DFT results

r2SCAN gives Li4OBr2 (space group I4/mmm) (+2.25% uniaxial strain along [110]) a ΔE vs. the undeformed cell of 1.515 meV per atom and a uniaxial stress (tension positive) of 1.422 GPa.
MACE-MPA-0+D3(BJ) (machine-learned potential) predicts that tetragonal RbNa₂SbO₄ (space group I-42m) ((001) in-plane biaxial strain of +3%, no out-of-plane cell relaxation) has a ΔE vs. the undeformed cell of 10.41 meV per atom and an average in-plane stress (tensile positive) of 2.993 GPa.
SCAN+rVV10 predicts that rhombohedral ZnHfO₃ (space group R-3) (remark: doubtful: the cell isn't fully relaxed) has a mean atomic volume of 11.3 Å^3/atom.
r2SCAN+rVV10 gives tetragonal Nb₃TiMo₄ (space group P4/mmm) a mean atomic volume of 16.3 Å^3/atom.
PBEsol predicts that tetragonal HfPdGa₂ (space group P4/mmm) (remark: without LO-TO splitting) has a maximum zone-center phonon frequency (no LO-TO splitting) of 217 cm⁻¹.
PBEsol+D3(BJ) gives hexagonal BaSr₂BPO₃ (space group P6₃mc) (remark: doubtful: it includes the strain energy of another functional's geometry) a ΔH_f of -2.40 eV atom⁻¹.
PBEsol gives AgBO2 (space group C2/m) a ΔH_f of -1.51 eV atom⁻¹.
HSE06+D3(BJ) predicts that orthorhombic GaAlTe₃ (space group Cmc2₁) has a B_0 of 39 GPa.
r2SCAN gives trigonal Li₂SnF₆ (space group P-31m) a mean atomic volume of 10.6 Å^3/atom.
PET-OMAD-S (machine-learned potential) gives tetragonal Mg₂ScSn (space group P4/mmm) (at 4 GPa) a mean atomic volume of 19.8 Å^3/atom.
PBEsol gives MgZnSSe (space group P-4m2) (+3% biaxial strain in the (001) plane) a lowest q = 0 optical phonon frequency ν_opt (minus sign if imaginary) of 55.44 cm⁻¹, a ⟨ε_∞⟩ of 5.560, a zero-frequency electronic refractive index (directional average) of 2.358 and a linear birefringence (e-ray index minus o-ray index) of -0.068.
TASK gives cubic ordered Ba₀.₂₅Sr₀.₇₅O (space group Pm-3m) ((001)-plane biaxial strain: -2%) a computed lowest direct band-gap energy E_dir of 3.717 eV.
PBEsol gives CaInN (space group P4/nmm) (remark: without LO-TO splitting) a maximum zone-center phonon frequency (no LO-TO splitting) of 635 cm⁻¹.
SG4 predicts that trigonal Y₂CuAl₃ (space group P3m1) has a computed VBM–CBM gap of 0.00 eV.
TPSS gives orthorhombic Pb₆S₂TeSe₃ (space group Amm2) an electron band mass of 0.31 m_e.
HSE06 predicts that rhombohedral Pb₄CdS₄Se (space group R3m) has a ρ of 7.398 g/cc, an average nearest-neighbor distance ⟨d_NN⟩ of 2.920 Å, a cell length a of 4.178 Å, a unit cell dimension c of 51.16 Å and an average distance from the Cd site to its 6 nearest neighbors of 2.834 Å.
LDA predicts that trigonal CaMg₂Sb₂ (space group P-3m1) ((0001)-plane biaxial strain: +2%) has an electron band mass of 0.29 m_e.
r2SCAN0 gives AlGa3P4 (space group P3m1) (+1.8% shear strain between [0001] and [1-100]) a computed VBM–CBM gap of 3.01 eV.
G0W0+BSE predicts that monoclinic K₄H₂ClBr (space group P2/m) (at 8 GPa) has an E_B of the lowest-lying direct exciton of 0.952 eV, a first bright exciton energy E_X of 6.405 eV and a refractive index at 589 nm including excitonic effects of 1.729.
PBEsol+D3(BJ) predicts that tetragonal CsNa₂BN₂ (space group I4/mmm) has a mean atomic volume of 15.7 Å^3/atom.
MS-B86bl predicts that hexagonal ZrNbVN₃ (space group P6₃22) has an average DOS within approximately ±0.4 eV of the Fermi level of 0.396 states/eV per atom, a spin polarisation in the vicinity of the Fermi level of -22.82 % and a maximum site-projected spin moment of 1.221 μ_B.
r2SCAN gives TlHgRhI6 (space group P312) an electron band mass of 0.56 m_e.
PBEsol predicts that orthorhombic CuCdVO₄ (space group Cmcm) (remark: doubtful: two programs disagree under PBEsol) has a total (electronic + ionic) dielectric constant of 14.9.
DD-r2SCANH gives orthorhombic ordered Ga₀.₈Al₀.₂P₀.₈As₀.₂ (space group Imm2) ((010)-plane biaxial strain: -1.6%) a computed lowest direct band-gap energy E_dir of 2.098 eV.